First-principles data

Formula & Symmetry & Case & Method & Remark & Result \\
\hline
K2AlInO4 & P2/m & - & DFT-r2SCAN & - & V/N 13 A^3/atom \\
PbZn3S2Se2 & Pm & with the lattice vectors of HgZn3S2Se2 & PET-MAD-S 1.6 (machine-learned potential) & - & minimum optical phonon frequency ω_min at the Γ point (imaginary modes negative) 33.48 cm-1 \\
CaBi2O6 & P-31m & +1% (0001) biaxial strain, out-of-plane dimension fixed & DFT-PBEsol & without LO-TO splitting & highest optical phonon frequency at Γ 549 cm-1 \\
LaY3Pd4O10 & Pm & - & DFT-HSE06 & - & calculated E_g (direct) 3.017 eV \\